Calculated properties

crystal	symmetry	theory	unscreened Drude plasma frequency ħω_p [eV]	energy of the lowest plasmon mode [eV]	−ε_1/ε_2 at 633 nm	solar energy absorption of an opaque layer [%]	fraction of daylight transmitted by a 10-nm-thick film [%]	average imaginary part of the interband relative permittivity (800–2500 nm)
HgYb	No. 221	r2SCAN	4.68	9.59	0.61	31	34	49